Simulation summary

Compound	Space group	Theory	Energy of formation [eV per atom]
Ge2KN3	C2/c, no. 15	r²SCAN	-0.31
HfTaSi	P-62m	r²SCAN	-0.65
Rb2BaAs2	P63/mmc	HSE	-0.67
BiCs2LaS4	R-3m, no. 166	r2SCAN+rVV10	-1.56
Cs2ZrF6	P-3m1	r²SCAN	-3.71
TiVO4	Pca21	r²SCAN	-2.87
BiCaClO2	I4mm, no. 107	r²SCAN	-2.21
Bi2K2OTi2	I4/mmm, no. 139	r²SCAN	-1.08